According to HSE06, BaIr2Sn2 (I4/mmm) has an E_form of -0.50 eV per atom.
According to MACE-MPA-0 (machine-learned potential), Zr4CO3 (Pm-3m) has an E_form of -2.10 eV per atom.
According to N12, Zr2CuAl2 (P4/mbm) has an E_form of -0.37 eV per atom.
At the SevenNet-0 (machine-learned potential) level, Mg6SnPbNF (F-43m) shows an E_form of -0.68 eV per atom.